Computed values

## Pr2C2Te [No. 15]
r²SCAN results
phonon mean free path at 50% cumulative lattice thermal conductivity at 300 K (BTE, r2SCAN): 11.9 nm
4ph scattering rate Γ_4ph normalised by the total rate for heat-carrying modes at 300 K (BTE with r2SCAN force constants): 13.0 %

## CdPo [No. 216]
r²SCAN+rVV10 results
phonon mean free path at 50% cumulative lattice thermal conductivity at 300 K (BTE, r2SCAN): 100.0 nm
4ph scattering rate Γ_4ph normalised by the total rate for heat-carrying modes at 300 K (BTE with r2SCAN force constants): 66.0 %

## copper tungsten oxide Cu4W5O17 [No. 2]
r²SCAN results
phonon mean free path at 50% cumulative lattice thermal conductivity at 300 K (BTE, r2SCAN): 15.7 nm
4ph scattering rate Γ_4ph normalised by the total rate for heat-carrying modes at 300 K (BTE with r2SCAN force constants): 16.3 %

## mercury cadmium telluride Hg3CdTe4 [No. 215]
r²SCAN results
phonon mean free path at 50% cumulative lattice thermal conductivity at 300 K (BTE, r2SCAN): 19.9 nm
4ph scattering rate Γ_4ph normalised by the total rate for heat-carrying modes at 300 K (BTE with r2SCAN force constants): 43.7 %

## GeSe2 [No. 227]
r²SCAN results
phonon mean free path at 50% cumulative lattice thermal conductivity at 300 K (BTE, r2SCAN): 27.5 nm
4ph scattering rate Γ_4ph normalised by the total rate for heat-carrying modes at 300 K (BTE with r2SCAN force constants): 4.3 %

## CaCoN [P42/mmc]
r²SCAN results
phonon mean free path at 50% cumulative lattice thermal conductivity at 300 K (BTE, r2SCAN): 25.7 nm
4ph scattering rate Γ_4ph normalised by the total rate for heat-carrying modes at 300 K (BTE with r2SCAN force constants): 5.6 %
κ_L(isotopically pure)/κ_L(natural) − 1 (r2SCAN, 300 K): 1.36 %

## PtVO4 [I41md]
r²SCAN results
phonon mean free path at 50% cumulative lattice thermal conductivity at 300 K (BTE, r2SCAN): 81.5 nm
4ph scattering rate Γ_4ph normalised by the total rate for heat-carrying modes at 300 K (BTE with r2SCAN force constants): 4.2 %

## magnesium hafnium oxide MgHf4O9 [No. 12]
r²SCAN results
phonon mean free path at 50% cumulative lattice thermal conductivity at 300 K (BTE, r2SCAN): 25.8 nm
direction-averaged phonon thermal conductivity of the isotopically pure crystal at 300 K from the Boltzmann transport equation with r2SCAN: 6.29 W m⁻¹ K⁻¹
4ph scattering rate Γ_4ph normalised by the total rate for heat-carrying modes at 300 K (BTE with r2SCAN force constants): 5.7 %

## barium yttrium nickel oxide BaY2NiO5 [No. 71]
r²SCAN results
phonon mean free path at 50% cumulative lattice thermal conductivity at 300 K (BTE, r2SCAN): 7.7 nm
4ph scattering rate Γ_4ph normalised by the total rate for heat-carrying modes at 300 K (BTE with r2SCAN force constants): 11.3 %

## lukkulaisvaaraite (Ag2Pd14Te9)
r²SCAN results
phonon mean free path at 50% cumulative lattice thermal conductivity at 300 K (BTE, r2SCAN): 16.0 nm
4ph scattering rate Γ_4ph normalised by the total rate for heat-carrying modes at 300 K (BTE with r2SCAN force constants): 10.8 %

## cerium hafnium oxide Ce5Hf2O12 [No. 12]
r²SCAN results
phonon mean free path at 50% cumulative lattice thermal conductivity at 300 K (BTE, r2SCAN): 47.2 nm
4ph scattering rate Γ_4ph normalised by the total rate for heat-carrying modes at 300 K (BTE with r2SCAN force constants): 3.6 %

## WOI2Br [No. 12]
r²SCAN+rVV10 results
phonon mean free path at 50% cumulative lattice thermal conductivity at 300 K (BTE, r2SCAN): 12.5 nm
4ph scattering rate Γ_4ph normalised by the total rate for heat-carrying modes at 300 K (BTE with r2SCAN force constants): 13.7 %